CoHfMnPt (Pmmm), under biaxial strain of +1% in the (001) plane, other dimensions fixed by MACE-MPA-0 (machine-learned potential) => total energy per atom referenced to zero strain 3.917 meV per atom, mean in-plane stress (negative in compression) 4.128 GPa
AuNb4 (Fmmm), +2.4% [001] uniaxial strain by PET-OMAD-S (machine-learned potential) => total energy per atom referenced to zero strain 3.391 meV per atom, uniaxial stress (tension positive) 2.606 GPa
HfS4Sn (C2/m), ε_biax = -1.5% in the (100) plane by r2SCAN+D3(BJ) => total energy per atom referenced to zero strain 5.539 meV per atom, mean in-plane stress (negative in compression) -2.566 GPa
HfO14Y4Zr3 (R-3m), ε_biax = -1.5% in the (0001) plane by GGA-PBEsol => total energy per atom referenced to zero strain 6.158 meV per atom, mean in-plane stress (negative in compression) -5.040 GPa
BaCrO4 (I4_1/a), -1% [100] uniaxial strain by GGA-PBEsol => total energy per atom referenced to zero strain 0.185 meV per atom, uniaxial stress (tension positive) -0.285 GPa
Ge3Si (C2/m), +1.5% uniaxial strain along [100], other dimensions held by Tersoff (force field) => total energy per atom referenced to zero strain 2.575 meV per atom, uniaxial stress (tension positive) 2.478 GPa
BaCaAl4Se4Te4 (C222), +1.5% uniaxial strain along [010], other dimensions held by PET-OMAD-S (machine-learned potential) => total energy per atom referenced to zero strain 0.878 meV per atom, uniaxial stress (tension positive) 0.621 GPa
pyrochlore Bi2O7Sn2 (Fd-3m), ε_biax = -1% in the (110) plane by PET-OMAD-S (machine-learned potential) => total energy per atom referenced to zero strain 2.303 meV per atom, mean in-plane stress (negative in compression) -2.729 GPa
CoNi2 (C2/m), -3% uniaxial strain along [010] by PET-OMat-S (machine-learned potential) => total energy per atom referenced to zero strain 4.656 meV per atom, uniaxial stress (tension positive) -4.462 GPa
tetragonal SrSnO3 (I4/mcm), -1.2% uniaxial strain along [110] by MACE-MPA-0 (machine-learned potential) => total energy per atom referenced to zero strain 1.258 meV per atom, uniaxial stress (tension positive) -2.470 GPa
CaGe4O9 (C2), ε_biax = -0.5% in the (010) plane by rigid-ion Morse (force field) => total energy per atom referenced to zero strain 0.455 meV per atom, mean in-plane stress (negative in compression) -1.110 GPa
Ge3Se5Sn3Te (P4mm), ε_biax = -1.6% in the (001) plane by SOGGA11 => total energy per atom referenced to zero strain 9.047 meV per atom, mean in-plane stress (negative in compression) -3.632 GPa
Wadsley–Roth Nb12O33W, ε_biax = +1% in the (100) plane by SevenNet-0 (machine-learned potential) => total energy per atom referenced to zero strain 1.805 meV per atom, mean in-plane stress (negative in compression) 1.989 GPa
CCrFe2Sn (P4/mmm), ε_biax = -1% in the (001) plane by MACE-MPA-0 (machine-learned potential) => total energy per atom referenced to zero strain 3.096 meV per atom, mean in-plane stress (negative in compression) -4.273 GPa
Pb7SSe5Te (R3m), -1.5% [0001] uniaxial strain by r²SCAN => total energy per atom referenced to zero strain 0.997 meV per atom, uniaxial stress (tension positive) -0.697 GPa
AlPd7 (I4/mmm), ε_biax = +0.8% in the (001) plane by MACE-MPA-0 (machine-learned potential) => total energy per atom referenced to zero strain 0.628 meV per atom, mean in-plane stress (negative in compression) 0.802 GPa